DFT results

HSE06+D3 run on Zr3TiS8 in R-3m, rhombohedral finished: calculated smallest direct gap = 1.341 eV
GFN1-xTB (tight binding) run on B4N3P in Amm2 finished: V/N = 7.4 Å³ per atom
GGA-PBEsol run on CsBrF2 in R-3m, rhombohedral (remark: doubtful) finished: reciprocal of the direction-averaged inverse hole effective mass = 3.256 m0
HSE run on ScMo2AlIn3 in Cm, monoclinic (remark: doubtful: it includes the strain energy of another functional's geometry) finished: E − E(Fmm2 ordering) = 0.563 meV per atom
HISS run on La4Bi3Te in P2/c, monoclinic, biaxial ε∥ = +1%, (100) plane finished: V/N = 36.2 Å³ per atom
MGGAC run on MAX-phase Zr2InN, under uniaxial strain of +1% in the [0001] direction, other dimensions fixed finished: D(E) averaged from about 0.2 eV below to about 0.2 eV above EF = 0.402 states/eV per atom
PBEsol+DMFT run on ZrRuSi in P-62m, hexagonal, +1.5% [11-20] uniaxial strain finished: calculated bandgap energy = 0.00 eV; vs observed: unstrained ZrRuSi (Fe2P type, P-62m): band gap 0 eV (a metal, no gap)
MACE-MPA-0 (machine-learned potential) run on Co2PdFe4 in I4mm, tetragonal, biaxial ε∥ = +0.8%, (110) plane finished: V/N = 12.5 Å³ per atom
RPA@r²SCAN run on TiVSi in P4/nmm finished: E_f = -0.64 eV per atom
AM05 run on MgZr3As in Pm-3m, cubic finished: calculated bandgap energy = 0.00 eV
r²SCAN run on In2GaAl2P5 in I-4m2 finished: reciprocal of the direction-averaged inverse hole effective mass = 0.278 m0
GGA-PBEsol run on Hg2Zn5S5Se2 in R3m, rhombohedral, biaxial ε∥ = -0.8%, (0001) plane finished: electron effective mass = 0.09 m0
LDA run on D022 TaPd3 in I4/mmm finished: D(E) averaged from about 0.2 eV below to about 0.2 eV above EF = 0.368 states/eV per atom, average Fermi velocity = 5.199 10⁵ m/s
r²SCAN+rVV10 run on Nb8Re in I4/mmm, at 8 GPa finished: D(E) averaged from about 0.2 eV below to about 0.2 eV above EF = 1.022 states/eV per atom
AM05 run on LaMnGe in Pmmn, orthorhombic, moments alternating up-down-up-down finished: total magnetic moment per atom = 0.00 μ_B/atom
GFN1-xTB (tight binding) run on Si2CGe in Pmc21, orthorhombic, biaxial ε∥ = -1%, (100) plane (remark: doubtful: so small a gap may close between the k-points) finished: calculated bandgap energy = 0.07 eV
r²SCAN+rVV10 run on TlPb2F5 in I4/mmm, tetragonal finished: B0 = 41 GPa
r²SCAN run on Cu2SO3 in P21/c, monoclinic, biaxial ε∥ = +0.8%, (010) plane (remark: doubtful) finished: reciprocal of the direction-averaged inverse hole effective mass = 4.345 m0
GGA-PBEsol run on AlAsO4 in C2221, orthorhombic, -3% biaxial strain in (001), no Poisson relaxation finished: electron effective mass = 0.53 m0
AM05 run on AuBiTe in C2/c (remark: doubtful: the gap is so narrow that the bands may be crossed or inverted) finished: calculated smallest direct gap = 0.449 eV
r²SCAN run on Mg2Y2MnS6 in C2/m, monoclinic finished: largest atomic spin magnetic moment = 4.441 μB
HISS run on TiRhCu2Ni2 in Imm2 finished: V/N = 12.1 Å³ per atom
PET-OMat-S (machine-learned potential) run on MgHfCo2 in Fm-3m, cubic finished: longitudinal wave velocity of the polycrystalline aggregate = 5.018 km s⁻¹, shear sound speed (polycrystalline) = 2.803 km s⁻¹, elastic-constant Debye temperature TD = 382.1 K
TM run on Ti5S4Se6 in Cm, monoclinic, ordered Cm structure with 47% unlike-atom pairs finished: D(E) averaged from about 0.4 eV below to about 0.4 eV above EF = 0.298 states/eV per atom